Simulation summary

Crystal & Space group & Case & Method & DOS near E$_{F}$ (about ±0.4 eV) [states/eV per atom] \\
\hline
Y2Pd4ZnSi3 & P-4m2 & Au substituting for Zn, 1 in 4 & DFT-PBEsol & 0.561 \\
Ca$_{2}$Rh$_{3}$Pt & R$\bar{3}$m & - & HSE12s & 0.489 \\
AuCuSi$_{2}$ & P2/m & neutral silicon-on-gold antisite defect, supercell size: 32 atoms & HISS & 0.168 \\
CdIn2Se4 & I41/amd & Sn substituting for In, 1 in 8 & DFT-PBEsol & 0.103 \\
V$_{5}$Sn & Cmmm & - & TM & 0.959 \\
Ge$_{7}$Si$_{5}$C$_{4}$ & P1 & - & DFT-r2SCAN & 0.131 \\
Ti$_{2}$TaAlC$_{2}$ & P$\bar{3}$m1 & cadmium replacing aluminum, doped with 25% cadmium & rev-vdW-DF2 & 0.381 \\
Sc$_{2}$SnAs & R$\bar{3}$m & neutral scandium-on-arsenic antisite defect, supercell size: 28 atoms & DFT-PBEsol & 0.679 \\
Zr$_{3}$Ir & C2 & - & r²SCAN+rVV10 & 1.086 \\
Be$_{12}$Mo & I4/mmm & neutral vacancy on the beryllium sublattice (14-fold site), supercell size: 52 atoms & DFT-PBEsol & 0.188 \\
Sc4PdAu2Ga & R-3m & Zn substituting for Ga, 1 in 4 & DFT-HSE06 & 0.490 \\
Sc$_{2}$TiZnN & P2/m & indium replacing zinc, sublattice concentration 1/6 & DFT-HSE06 & 0.367 \\